At the r²SCAN-D4//PBE0-D3(BJ) level, the gas-phase reaction TeH(NHMe) → Te + MeNH2 (remark: not checked against measurements; spin-orbit coupling is treated only roughly) shows a ΔH(298 K) of reaction of 54.0 kJ mol⁻¹.